Simulation summary

## BiCuO3 (Pnma), at 300 K
r2SCAN meta-GGA results
lattice thermal conductivity: 4.8 W/(m K)
isotopically pure lattice thermal conductivity: 4.8 W/(m K)
lattice thermal conductivity in 100 nm grains: 3.3 W/(m K)
lattice thermal diffusivity: 2.1 mm²/s
isochoric heat capacity: 2.24 MJ/(m³ K)
heat capacity weighted anharmonic linewidth percent of frequency: 1.8

## ZrSiO4 (I41/amd)
HSE06 hybrid DFT results
electronic permittivity: 3.69
refractive index: 1.92
birefringence: 0.054
reflectance below the gap: 0.099
electronic polarisability: 7.41 Å³ per formula unit
experiment: electronic permittivity = 3.84 (zircon, above 10^12 Hz), refractive index = 1.923 (zircon, white light), size of the birefringence = 0.055 (zircon, at 589 nm)

## antiperovskite Sm3AlC, CB electrons
r2SCAN with spin–orbit coupling results
remark: The undoped crystal's own electrons and holes change the coefficient by 10 μV/K or more up to 10²¹ per cm³ at 300 K, up to 10²¹ at 600 K and up to 10²¹ at 900 K, and the second set's often at heavier doping and lower temperature too. Those values, of which some even have their sign reversed, hang on the overlap, and on giving electrons and holes the same relaxation time. r2SCAN can close a real gap
Seebeck coefficient at 300 K (doping 1e+18 per cm³): 11 μV/K
Seebeck coefficient at 300 K (doping 1e+19 per cm³): 10 μV/K
Seebeck coefficient at 300 K (doping 1e+20 per cm³): -3 μV/K
Seebeck coefficient at 300 K (doping 1e+21 per cm³): -52 μV/K

## Ba5Cr5O14 (C2/m)
r2SCAN+U results
net moment: 0.00 μB/atom

## Cs2Pt3S4 (Fmmm), at 600 K
r2SCAN+rVV10 results
lattice thermal conductivity (a): 2.4 W/(m K)
lattice thermal conductivity (b): 2.1 W/(m K)
lattice thermal conductivity (c): 0.31 W/(m K)

## potassium yttrium polyphosphate (C2/c), at 600 K
r2SCAN meta-GGA results
cubic forces at classical thermal displacements percent of harmonic: 18
four phonon percent of heat carrying phonons scattering: 28
tunnelling percent of conductivity: 59

## SrIn2S4 (Cccm), at 300 K
r2SCAN+rVV10 results
frequency below which heat is carried (50%): 35 cm-1
frequency below which heat is carried (90%): 116 cm-1

## NaHg2O2I (P6_222), CB electrons
HSE06 with spin–orbit coupling results
Seebeck coefficient at 900 K (doping 1e+18 per cm³): -538 μV/K
Seebeck coefficient at 900 K (doping 1e+19 per cm³): -342 μV/K
Seebeck coefficient at 900 K (doping 1e+20 per cm³): -159 μV/K

## germanium(IV) sulfate (C2/c), CB electrons
r2SCAN with spin–orbit coupling results
Seebeck coefficient at 300 K (doping 1e+18 per cm³): -509 μV/K
Seebeck coefficient at 300 K (doping 1e+19 per cm³): -313 μV/K
Seebeck coefficient at 300 K (doping 1e+20 per cm³): -139 μV/K
Seebeck coefficient at 300 K (doping 1e+21 per cm³): -49 μV/K

## NiScON (P4/mmm)
r2SCAN meta-GGA results
rms displacement at 298 K (N, c): 0.068 Å
rms displacement at 298 K (N, perpendicular to c): 0.060 Å

## rock-salt potassium hydride
r2SCAN meta-GGA results
mean on site force constant (K): 28 N/m
mean on site force constant (H): 22 N/m

## europium aluminum borate (C2), at 300 K
r2SCAN meta-GGA results
lattice thermal conductivity (a): 5.6 W/(m K)
lattice thermal conductivity (b): 5.1 W/(m K)
lattice thermal conductivity (c): 5.0 W/(m K)

## CsCl-type barium telluride
HSE06 with spin–orbit coupling results
undoped carriers of each sign (900 K): 1.2e+16 per cm³

## Ge3Si13 (P1)
r2SCAN meta-GGA results
strongest Raman line: 505 cm-1
strongest Raman line percent of area: 17
strongest Raman line efficiency: 1400 ×10⁻⁹ per cm per sr
total Raman efficiency: 8300 ×10⁻⁹ per cm per sr
mean electronic permittivity: 12.21

## yttrium scandate (Imma), CB electrons
HSE06 with spin–orbit coupling results
Seebeck coefficient at 900 K (doping 1e+18 per cm³): -597 μV/K
Seebeck coefficient at 900 K (doping 1e+19 per cm³): -401 μV/K
Seebeck coefficient at 900 K (doping 1e+20 per cm³): -218 μV/K
Seebeck coefficient at 900 K (doping 1e+21 per cm³): -110 μV/K

## L10 MnPd (P4/mmm), at 300 K
r2SCAN meta-GGA results
frequency below which heat is carried (50%): 107 cm-1
frequency below which heat is carried (90%): 178 cm-1

## MgGa2TiO6 (R3)
r2SCAN meta-GGA results
remark: signs depend on the cell's orientation
piezoelectric stress coefficient (e11): -0.80 C/m²
piezoelectric stress coefficient (e14): 0.48 C/m²
piezoelectric stress coefficient (e15): -0.11 C/m²
piezoelectric stress coefficient (e22): -0.03 C/m²
piezoelectric stress coefficient (e31): 0.18 C/m²
piezoelectric stress coefficient (e33): 0.07 C/m²

## lithium orthogermanate (Cmcm), CB electrons
r2SCAN with spin–orbit coupling results
highest power factor over relaxation time (300 K): 3.1 ×10¹⁰ W/(m K² s)
highest power factor over relaxation time (600 K): 8.7 ×10¹⁰ W/(m K² s)
highest power factor over relaxation time (900 K): 16 ×10¹⁰ W/(m K² s)

## NaSr3SbO6 (R-3c), at 600 K
r2SCAN meta-GGA results
frequency below which heat is carried in 100 nm grains (50%): 72 cm-1
frequency below which heat is carried in 100 nm grains (90%): 221 cm-1

## ordered Hg0.5Zn0.5Te (Pmn2_1), mobile holes (h⁺)
r2SCAN with spin–orbit coupling results
remark: The undoped crystal's own electrons and holes change the coefficient by 10 μV/K or more up to 10¹⁸ per cm³ at 600 K and up to 10¹⁹ at 900 K, and the second set's often at heavier doping and lower temperature too. Those values, of which some even have their sign reversed, hang on the gap, and on giving electrons and holes the same relaxation time. r2SCAN usually makes a gap too narrow. HSE06 gives these bands a gap of 0.69 eV
highest power factor over relaxation time (with a coefficient of at least 100 microvolt per K, 300 K): 5.0 ×10¹⁰ W/(m K² s)

## AgCuIn2S4 (I-4), CB electrons
HSE06 with spin–orbit coupling results
Seebeck coefficient at 300 K (doping 1e+18 per cm³): -256 μV/K
Seebeck coefficient at 300 K (doping 1e+19 per cm³): -96 μV/K
Seebeck coefficient at 300 K (doping 1e+20 per cm³): -27 μV/K

## ZnSc2VO6 (P1)
r2SCAN+U and HSE06 results
highest polar longitudinal frequency: 821 cm-1

## Ga3PSe3 (Pmn2_1)
r2SCAN meta-GGA results
remark: without LO-TO splitting
top optical phonon: 384 cm-1

## V3S4 (C2/m), at 300 K
r2SCAN meta-GGA results
frequency below which heat is carried (50%): 85 cm-1
frequency below which heat is carried (90%): 175 cm-1